1. ordered Si1.5Ge0.5COS [P1, no. 1]: GGA-PBE formation energy per atom -0.6 eV/atom
2. KAgBr2 [P-3m1, no. 164]: PW91 formation energy per atom -1.2 eV/atom
3. SnSi5 [Pm, no. 6]: GGA-PBEsol formation energy per atom 0.1 eV/atom
4. ordered TiTa0.5Nb0.5Ni2Al4 [Fmm2, no. 42]: SevenNet-l3i5 (machine-learned potential) formation energy per atom -0.4 eV/atom